With r2SCAN-D4/SMD//B3LYP-D4, we obtain for HF2⁻-induced splitting of Ge(OH)3-OGe(OH)3 (GeO2 model cluster) at its Ge–O bond under aqueous conditions (4 extra explicit H2O, [etchant] = 1 M, associative pathway) (remark: this method missed its lab check; the change with temperature is unreliable) a log10 of the Eyring rate per bond in s⁻¹ (80 °C, 1 mol/L of etchant) of 9.9.